Relaxed structures from a DFT study of an ordered monolayer of the amine C10H6F17N (R-NH2 → RNH2*, R = 1H,1H,2H,2H-perfluorodecyl) on bare tetragonal SrTiO3(001), TiO2-ended

They can include metastable forms, forms that only their symmetry keeps from distorting, and reference structures, such as a clean host or a free molecule. Many lattices were held, and may come from another functional. Learned potentials proposed many of the starting structures, and made any amorphous part.

A slab (10 C, 17 F, 6 H, 1 N, 32 O, 8 Sr and 12 Ti atoms), relaxed in rev-vdW-DF2 with the first 20 atoms held:
86
Lattice="5.5023 0 0 0 11.0046 0 0 0 42" pbc="T T F"
O 1.368 1.44 1.019
O 4.113 1.425 1.011
O 1.376 4.192 1.007
O 4.133 4.176 1
O 1.368 6.943 1.019
O 4.113 6.927 1.011
O 1.376 9.694 1.007
O 4.133 9.678 1
Ti 2.747 2.672 1.094
Ti 5.495 5.42 1.092
Ti 2.747 8.175 1.094
Ti 5.495 10.922 1.092
Sr 5.501 2.709 2.84
Sr 2.739 5.46 2.839
Sr 5.501 8.211 2.84
Sr 2.739 10.963 2.839
O 5.492 0.015 2.94
O 2.755 2.787 2.94
O 5.492 5.518 2.94
O 2.755 8.289 2.94
O 1.527 1.248 4.906
O 4.284 1.565 4.906
Ti 2.745 2.685 4.907
O 1.219 3.998 4.918
O 3.96 4.314 4.937
O 1.54 6.754 4.909
O 4.294 7.073 4.904
Ti 2.753 8.175 4.905
O 1.221 9.505 4.936
O 3.96 9.821 4.909
Ti 5.471 10.934 4.905
Ti 5.474 5.434 4.952
O 5.476 0.012 6.881
O 2.757 2.743 6.883
O 0.014 5.528 6.893
O 2.795 8.255 6.889
Sr 5.474 2.754 6.976
Sr 2.71 5.476 7.006
Sr 5.486 8.215 6.989
Sr 2.714 10.985 6.952
Ti 2.678 2.72 8.744
Ti 2.685 8.263 8.743
Ti 5.429 10.995 8.735
O 1.383 1.38 8.84
O 4.149 1.373 8.837
O 1.443 4.118 8.841
Ti 5.409 5.5 8.85
O 1.422 6.906 8.848
O 1.415 9.648 8.797
O 4.179 4.108 8.851
O 4.152 6.87 8.899
O 4.176 9.616 8.885
H 5.365 2.94 10.651
H 1.284 5.207 11.098
N 0.297 5.49 11.06
F 2.55 10.988 11.053
H 0.248 6.48 11.326
F 5.246 0.423 11.387
F 2.953 2.533 11.377
F 2.626 8.622 11.64
C 5.224 3.168 11.723
H 3.899 4.891 11.664
C 4.944 4.662 11.934
C 4.062 2.348 12.219
H 0.631 2.856 12.265
C 3.09 10.894 12.282
C 4.35 0.805 12.357
F 4.657 9.047 12.407
C 3.335 9.341 12.568
H 5.086 4.917 12.997
F 2.194 0.381 13.202
F 2.506 6.573 13.342
F 3.627 2.776 13.46
F 4.953 0.607 13.57
C 2.851 8.849 13.978
F 1.499 9.021 14.036
F 4.495 7.117 14.174
C 3.151 7.337 14.281
F 3.453 9.602 14.942
F 1.887 4.658 15.117
F 4.02 4.835 15.64
C 2.703 6.848 15.703
C 2.778 5.296 15.909
F 1.411 7.218 15.939
F 3.51 7.426 16.636
F 2.48 5.021 17.196

A slab (10 C, 17 F, 6 H, 1 N, 32 O, 8 Sr and 12 Ti atoms), relaxed in rev-vdW-DF2 with the first 20 atoms held:
86
Lattice="5.5023 0 0 0 11.0046 0 0 0 42" pbc="T T F"
O 1.368 1.44 1.019
O 4.113 1.425 1.011
O 1.376 4.192 1.007
O 4.133 4.176 1
O 1.368 6.943 1.019
O 4.113 6.927 1.011
O 1.376 9.694 1.007
O 4.133 9.678 1
Ti 2.747 2.672 1.094
Ti 5.495 5.42 1.092
Ti 2.747 8.175 1.094
Ti 5.495 10.922 1.092
Sr 5.501 2.709 2.84
Sr 2.739 5.46 2.839
Sr 5.501 8.211 2.84
Sr 2.739 10.963 2.839
O 5.492 0.015 2.94
O 2.755 2.787 2.94
O 5.492 5.518 2.94
O 2.755 8.289 2.94
O 1.534 1.248 4.893
O 4.286 1.569 4.913
Ti 2.745 2.673 4.909
O 1.216 4.004 4.92
O 3.966 4.321 4.935
Ti 5.476 5.436 4.908
O 1.536 6.747 4.889
O 4.29 7.071 4.908
Ti 2.744 8.185 4.903
O 1.219 9.493 4.917
O 3.958 9.815 4.945
Ti 5.476 10.934 4.949
O 0.03 0.02 6.882
O 2.738 2.754 6.88
O 0.022 5.554 6.887
O 2.746 8.222 6.889
Sr 5.477 2.716 6.977
Sr 2.719 5.48 6.966
Sr 5.475 8.254 6.98
Sr 2.711 10.988 7.004
Ti 2.674 2.764 8.744
Ti 5.435 5.505 8.743
Ti 2.676 8.221 8.742
O 4.146 1.363 8.842
O 4.188 4.107 8.794
O 1.42 4.153 8.848
O 1.439 9.631 8.834
O 4.17 9.608 8.848
Ti 5.414 10.984 8.832
O 1.412 1.412 8.859
O 1.393 6.885 8.891
O 4.146 6.867 8.87
H 5.277 2.545 10.567
N 0.218 10.971 11.038
H 1.206 0.223 11.149
H 0.123 9.984 11.303
F 2.947 3.185 11.352
F 5.159 5.14 11.425
H 3.798 0.613 11.509
C 5.162 2.3 11.637
C 4.828 0.821 11.843
F 2.585 5.895 11.848
H 0.601 2.555 12.152
C 4.059 3.157 12.204
C 4.499 4.622 12.511
F 4.75 7.529 12.62
F 2.278 8.54 12.699
H 4.902 0.582 12.913
C 3.362 5.616 12.931
F 3.579 2.635 13.395
F 5.405 4.537 13.536
C 3.89 6.968 13.524
F 2.05 11 13.786
F 2.602 5.009 13.89
C 2.77 8.022 13.867
F 4.42 9.698 14.12
F 1.757 7.411 14.539
F 4.565 6.701 14.679
C 3.309 9.205 14.748
C 2.315 10.387 14.98
F 1.153 9.892 15.494
F 4.065 0.904 15.652
F 1.973 1.531 15.917
C 2.823 0.482 15.977
F 3.66 8.736 15.979
F 2.838 0.01 17.24

A slab (10 C, 17 F, 6 H, 1 N, 32 O, 8 Sr and 12 Ti atoms), relaxed in rev-vdW-DF2 with the first 20 atoms held:
86
Lattice="-5.5023 5.5023 0 -5.5023 -5.5023 0 0 0 42" pbc="T T F"
O -6.892 -4.077 1.011
O -4.134 -4.062 1.019
O -9.629 -1.311 1.007
O -6.871 -1.326 1
O -4.126 -1.31 1.007
O -1.369 -1.326 1
O -6.892 1.425 1.011
O -4.134 1.44 1.019
Ti -5.509 -0.082 1.092
Ti -8.258 2.672 1.094
Ti -2.755 2.672 1.094
Ti -5.51 5.42 1.092
Sr -5.503 -2.794 2.84
Sr -8.266 -0.042 2.839
Sr -2.763 -0.042 2.839
Sr -5.503 2.709 2.84
O -5.512 -5.487 2.94
O -8.249 -2.715 2.94
O -2.747 -2.715 2.94
O -5.512 0.015 2.94
O -6.728 -3.954 4.907
O -4.283 -1.509 4.918
O -1.532 -1.21 4.933
Ti -5.524 -0.055 4.911
O -9.471 1.244 4.889
O -3.973 1.237 4.886
O -6.725 1.546 4.914
Ti -8.259 2.695 4.9
Ti -2.773 2.697 4.907
O -4.274 3.986 4.913
Ti -5.53 5.459 4.943
O -7.027 -1.205 4.95
O -5.479 -5.478 6.871
O -2.763 -2.759 6.882
O -5.467 0.04 6.895
O -2.771 2.716 6.886
Sr -5.531 -2.775 6.971
Sr -8.295 -0.016 6.982
Sr -2.767 -0.013 6.981
Sr -5.525 2.756 6.976
Ti -2.808 -2.766 8.732
Ti -2.824 2.754 8.747
O -9.583 -1.37 8.806
O -6.83 -1.395 8.805
Ti -5.548 -0.003 8.75
Ti -0.078 -0.003 8.826
O -1.362 1.363 8.834
O -6.844 4.11 8.817
O -4.109 -4.102 8.855
O -4.086 -1.365 8.864
O -6.865 1.364 8.86
O -4.109 1.388 8.902
H -5.735 -3.016 10.585
N -10.882 -0.116 11.036
H -9.886 0.032 11.231
H -5.585 4.4 11.232
F -7.964 -2.188 11.485
F -5.571 -0.452 11.479
H -1.775 0.62 11.508
C -5.822 -3.271 11.655
C -6.239 -4.733 11.846
F -7.863 0.704 11.908
H -4.842 -3.091 12.128
C -6.827 -2.337 12.284
C -6.243 -0.92 12.58
F -7.596 3.266 12.819
H -0.676 0.509 12.914
C -7.267 0.184 13.026
F -5.473 1.758 13.182
F -7.286 -2.824 13.495
F -5.32 -1.087 13.579
F -8.236 -0.379 13.807
C -6.603 1.355 13.837
C -7.535 2.612 14.021
F -2.786 -0.052 14.15
F -8.793 2.192 14.354
F -5.804 4.069 14.734
F -6.256 0.872 15.063
C -7.044 3.628 15.115
C -2.481 -0.637 15.342
F -6.278 -4.475 15.715
F -3.632 -1.075 15.93
C -1.882 0.479 16.264
F -6.939 2.991 16.314
F -2.815 1.446 16.414
F -1.569 -0.018 17.479
